Calculated properties

compound	space group	system	method	remark	result
β-Si3N4(0001) slab with 6.0 NH2 and 6.0 NH surface sites per nm²	-	reaction Ga-N-H* + SiH2Cl2 → Ga-N-SiH2Cl* + HCl (next cycle's ligand exchange; following N-H* + GaMe3 → N-GaMe2* + CH4 and then N-GaMe2* + NH3 → N-GaMe(NH2)* + CH4 and then N-GaMe(NH2)* + NH3 → N-Ga(NH2)2* + CH4; the grafted Ga is bonded to one N and one NH2 of the surface), 1.50 nm² cell	HSE06-D3(BJ)//r2SCAN+rVV10	r2SCAN+rVV10 missed its lab check on barriers; a higher saddle may lie on the way	activation energy Ea measured from the adsorbed state 1.12 eV; transition-state energy relative to the separated reactants -0.36 eV; Eb,rev from an intermediate state 1.10 eV; overall barrier Eb (biggest climb from any state to a downstream state, up to and including desorption) 1.33 eV
the reaction CH3CH(CH3)OH* → CH3CH(CH2)OH* + H* on Rh(111) precovered with 1.9 acac per nm²	-	1.57 nm² cell, acac: acetylacetonate	harmonic transition-state theory on RPBE//rev-vdW-DF2	any barrier to entering the layer is left out; may be too fast, as any rise to the separated fragments isn't counted	log10 γ (reaction probability per gas-phase collision with the surface, no blocking by the layer, 300 °C) -14.9
amorphous SiO2 with 4.1 OH per nm²	-	etch step (*O)3SiF + CF4(g) → (*O)2SiF2 + *OCF3 (CF4 breaking the Si-O back bond), at the Si that starts bonded to F at 1.58, O at 1.60, O at 1.61 and O at 1.63 Å, whose 1.63 Å bond breaks, 1.45 nm² cell	r2SCAN+rVV10	one patch of a glass that a learned potential made; one site of one small amorphous model; the reference surface relaxed to a lower form; the surface is metastable, as it has a lower form; so low a frequency is only rough	lower-bound value of the transition structure's imaginary frequency 104 cm^-1
N_O with an additional H near the a-SiO2/a-InGaZnO4 interface, model 2	-	3.5 Å into the amorphous InGaZnO4 from interface 2	HSE	one site in one model; includes a wider rearrangement of the stack; not checked against measurements	hydrogen binding energy with respect to interstitial H 5.0 Å into amorphous InGaZnO4 (positive = bound), Fermi level in the middle of the amorphous InGaZnO4 band gap 0.30 eV
N_O near the a-Al2O3/a-InGaZnO4 interface	-	1.4 Å into the amorphous Al2O3 from interface 2, at a site bonded to 3 Al	HSE	one site in one model	net spin magnetic moment in charge state +2 1 μB; minimum bond length at the N atom (N–O bond), charge state +2 1.390 Å; IAO charge on the nitrogen atom (q = +2) -0.41 e; largest local magnetic moment by Hirshfeld analysis, on N, charge state +2 0.56 μB
one CO molecule on free-standing monolayer h-BN with a 13-atom hole (the three rings about one B) whose 9 rim atoms each carry one H	-	-	r2SCAN+rVV10	r2SCAN+rVV10 missed its lab check on the few such cases measured	energy of the physisorbed state relative to the separated adsorbate and surface -0.150 eV
B2Hf	P6/mmm	N at a vacancy trap on the B sublattice, N next to 2 B, including the vacancy's formation, N taken from N2 gas, removed B referred to the pure element	r²SCAN	not checked against measurements	solution energy without ZPE correction 3.77 eV; E_sol (with ZPE) 3.77 eV
a single Na adatom on Mo(100)	-	-	GGA-PBEsol	-	nearest-neighbour distance to Mo at the saddle point for the most facile hop 3.15 Å; adatom height at the transition state of the easiest hop, relative to the clean surface's outermost atom 2.62 Å; net atomic charge from Bader analysis at the saddle of the easiest hop 0.71 e; magnitude of the adatom's Hirshfeld magnetic moment (spin only) at the easiest hop's transition state 0.00 μB
amorphous Ga-Zn oxide (Ga:Zn = 1:2)	-	O atom (bonded to 3 Zn; 3.10 Å from the defect) at an O vacancy (charge 0; the missing O was bonded to 1 Ga and 3 Zn; nearest metals Zn at 1.4 Å, Zn at 1.8 Å, Zn at 1.8 Å, Ga at 3.2 Å and Zn at 3.2 Å)	r²SCAN	such values missed their lab check; a learned potential made the glass; includes a lasting rearrangement of the glass	C_Q(¹⁷O) 4.82 MHz; η (EFG) 0.25
GaN(10-10) from a bare start, with 4.1 N per nm² substituted, each by 3 F	-	reaction N(surface) + 3 HF(g) → 3 F(surface) + NH3(g), 0.99 nm² cell	r2SCAN+rVV10	not checked against measurements	mean ΔE_rxn from zero up to this coverage -3.67 eV; coverage-averaged reaction energy, 3.0 nm⁻² → this coverage -3.27 eV
bimolecular gas-phase insertion step SiCl2 + ReCl5 → Re(SiCl3)Cl4	-	-	ωB97M-V//ωB97X-D3(BJ)	this method missed its lab check on transition metals' reaction enthalpies; strong spin-orbit coupling is left out; an atom bridges the metal and another atom in the product	heat of reaction ΔH at 298 K -182.5 kJ/mol; Gibbs free energy of the products relative to the reactants at 100 °C and 1 bar -118.6 kJ/mol; Gibbs free energy of the products relative to the reactants at 200 °C and 1 bar -100.7 kJ/mol; Gibbs free energy of the products relative to the reactants at 300 °C and 1 bar -82.8 kJ/mol; Gibbs free energy of the products relative to the reactants at 400 °C and 1 bar -65.0 kJ/mol
gas-phase oxidative addition of Si2H6 to Cu(acac) to form Cu(SiH3)2(acac)	-	acac: acetylacetonate	ωB97X-D3(BJ)	-	molar activation entropy from infinitely separated reactants along the singlet reaction path at 1 bar and 298 K -154.3 J/(mol K); ZPE contribution to ΔH‡ relative to the separated reactants on the singlet surface 1.5 kJ/mol
Cl transfer to the surface (NiCl2* → NiCl* + Cl*) on the Si-terminated NiSi2(111) slab with a preadsorbed H layer of 7.8 atoms nm⁻²	-	1.15 nm² cell	harmonic transition-state theory on optB88-vdW//rev-vdW-DF2	the same calculation in rev-vdW-DF2 missed its lab check on clean surfaces' barriers; the layer rearranges into a higher form than its reference, and a lower one may exist	log10 γ (reaction probability per gas-phase collision with the surface, no blocking by the layer, 300 °C) 0.0
Pt diffusing along the Cu(111)/TiN(111) CSL interface (N termination)	-	matched at 4:3 surface cells, rotated by 30°, TiN strained by -2.4% and -2.4%	RPBE	the same calculation in r2SCAN missed its lab check; an idealized interface	Em of the substitutional Pt–Cu vacancy pair along [-101] 1.20 eV; Em of the substitutional Pt–Cu vacancy pair along [1-21] 1.20 eV
Hf0.5Zr0.5O2:Se in the polar Pca21 orthorhombic phase, 6.25% anion-site substitution	-	stress-free, one quasi-random Hf16Zr16O60Se4 cell	r²SCAN	not checked against measurements	Hill-averaged bulk modulus 184 GPa; shear modulus (Voigt–Reuss–Hill average) 76 GPa
atomic H adsorbed on Al-terminated θ-CuAl2(001) precovered with 21.9 H per nm²	-	1.46 nm² cell	RPBE//rev-vdW-DF2	the same calculation in rev-vdW-DF2 missed its lab check on clean surfaces; the surface itself rearranges	reaction energy of formation from gaseous H2 0.47 eV; ΔΔE_ads vs. clean surface (positive = weaker binding) 0.51 eV
reaction ScCp2* → Sc(cyclo[CCHCHCHCH])(Cp)* + H* on Sc/Si-terminated ScSi(010) (axes c < a < b)	-	-	harmonic transition-state theory on rev-vdW-DF2	this method missed its lab check on barriers	log10 of the forward rate coefficient in s⁻¹ at 200 °C 7.0; log10 of the forward rate coefficient in s⁻¹ at 300 °C 8.1; log10 of the forward rate coefficient in s⁻¹ at 400 °C 8.8; log10(k_rev/s⁻¹) at 300 °C, per site at unit coverages 4.5
Al diffusion along the coincidence interface of Cu(111) with two sheets of graphene	-	matched at 12:13 surface cells, rotated by 16.1°, graphene strained by -1.5% and -1.5%	RPBE+D4	the same calculation in r2SCAN missed its lab check; an idealized interface; its electronic state is unsure; its dispersion energy is unsure	energy penalty for Al as an interstitial or interstitialcy relative to its most stable state there 1.23 eV
clean TiN(100) slab	-	N atom (in C6H18N3Sn; bonded to 2 C and Sn, and to Ti of the surface; one of 3 alike) of the adsorbed product of the step Sn(NMe2)4 → Sn(NMe2)3* + NMe2*, coverage 0.86 per nm²	r2SCAN ΔSCF on r2SCAN+rVV10 geometries	not checked against measurements; the product may have lower forms; the hole is probably overscreened in this small cell	N 1s BE shift vs. N bonded to 2 C and Sn in Sn(NMe2)4(g) (WF of adsorbate-free surface added) -1.49 eV; final-state (screening) part of the N 1s shift (relative to N bonded to 2 C and Sn in gaseous Sn(NMe2)4, after adding the adsorbate-free surface's work function) -1.87 eV
Si	-	bismuth–vacancy pair (BiSi–VSi), charge +1, spin 1, about Cs symmetry, nucleus: Si with 3 Si at 2.34 to 2.36 Å and 1 Bi at 2.74 Å, 4.5 Å from the atom with the most spin, mean of 2 alike	HSE	the ground state is unsure	Voronoi spin population of the atom 0.120 electrons; site-projected net spin of s character (PAW sphere) 0.007 electrons; integrated p spin density inside the atomic PAW sphere 0.045 electrons
AlN(10-10), with one NH2 on each top Al and one H on each top N	-	band of the Al-N stretch of NH bonded to Al and Mo (mixed with the Mo-N stretch of NH bonded to Al and Mo; one mode per cell) at the reacting site after the step N-H* + MoO2Cl2 → N-MoO2Cl* + HCl, 0.9 nm² cell	rev-vdW-DF2	the product may have lower forms	harmonic normal-mode frequency 791 cm^-1
gas-phase ligand exchange Ru(Me-amd)2(CO)2 + AlCl3 → Ru(Me-amd)Cl(CO)2 + Al(Me-amd)Cl2	-	Me-amd: N,N'-dimethylacetamidinate	transition-state theory with Eckart tunneling on r2SCAN-D4//ωB97X-D3(BJ)	not checked against measurements; in ωB97M-V at 300 °C it's limited by collisions, so only an upper bound; overstated, as the saddle lies below the reactants; the pair may be trapped as a complex	log10 of the high-pressure-limit rate constant (cm³ molecule⁻¹ s⁻¹) at 100 °C -9.6; log10 of the high-pressure-limit rate constant (cm³ molecule⁻¹ s⁻¹) at 200 °C -9.6; log10 of the high-pressure-limit rate constant (cm³ molecule⁻¹ s⁻¹) at 300 °C -9.6; log10 of the high-pressure-limit rate constant (cm³ molecule⁻¹ s⁻¹) at 400 °C -9.5
initially bare Cu(110), then modified (added N: 1.4 per nm²)	-	recoil ejection of N from the surface, kick along the outward normal to the N atom, which has 5 N-Cu bonds to the surface and is outermost, 0.72 nm² cell at 0 K, one trajectory after a recoil of 4.789 eV	r2SCAN molecular dynamics	-	net upward shift of the nitrogen atom 6.83 fs into the trajectory 0.54 Å; net upward shift of the nitrogen atom 14.98 fs into the trajectory 1.06 Å; net upward shift of the nitrogen atom 26.64 fs into the trajectory 1.58 Å; net upward shift of the nitrogen atom 40.11 fs into the trajectory 2.01 Å; net upward shift of the nitrogen atom 62.56 fs into the trajectory 2.54 Å
Co	P6_3/mmc	isolated 1.19 nm thick (0001) slab, 6 atomic layers, with 9.6 Cl atoms/nm² adsorbed in an ordered layer on the top face, 300 K, current along [1-100]	r2SCAN on rescaled PBEsol geometries	not checked against measurements; the adsorbed atoms are so close that they probably repel and overlap; for the clean film: a lower magnetic state may have been missed	ballistic conductance normalised by that of the bare film for the same transport direction 1.05